Calculated properties

With vdW-DF3-opt2, we obtain for TlGeS (P-3m1, #164) a cell volume per atom of 28.3 A^3/atom. Calculations on MnTi2O6 (Pbcn, #60) with r2SCAN+U (remark: the magnetic order is undecided) yield a max. atomic moment of 2.59 μB, a saturation magnetic polarisation Js of 0.39 T and a ferromagnetic stabilization energy relative to the lowest competing magnetic order of 0.0 meV per magnetic atom. Calculations on Ru2Ta3O10 (P2_1/c, #14) with DFT (r2SCAN) yield a compression modulus of 238 GPa. Calculations on V3Ag (P4/nmm, #129) with DFT (r2SCAN) yield a cell volume per atom of 14.7 A^3/atom. With DFT (r2SCAN), we obtain for a (0 0 1)-oriented surface of MnAl2B (Pmmm, #47) (slab: large) an Ead of H using r²SCAN of -0.01 eV, an Ead of N using r²SCAN of -1.74 eV and a r2SCAN-calculated ΔΔE_ads(H − N) of 1.73 eV. Calculations on In4Ga2O9 (Cmcm, #63) with hybrid DFT (HSE06) yield a calculated E_gap of 2.94 eV. With r2SCAN+U, we obtain for Fe5O8 (P2_1/c, #14) a cell volume per atom of 10.1 A^3/atom. With r2SCAN+U, we obtain for Cs4Ti3Cl10 (Cmce, #64) a total magnetic moment per atom of 0.00 μ_B/atom. Calculations on YSc2Ga4 (I4/mmm) with DFT (r2SCAN) yield a cell volume per atom of 19.9 A^3/atom. Calculations on a (0 1 0)-oriented surface of PrPtGa2 (Cmcm, #63) with DFT (r2SCAN) yield a vacuum work function of 2.82 eV. Calculations on Rb15LiAg8Tb8Cl48 (Fmm2) with r2SCAN+rVV10 yield a cell volume per atom of 29.5 A^3/atom. Calculations on phosphorus on the sulfur site in Zn2SiS4 (I-4, #82) with the study of a defect (r2SCAN, against HSE06's band edges) yield a defect formation energy (DFE) with EF at the center of the band gap, under defect-favoring growth conditions of 1.03 eV.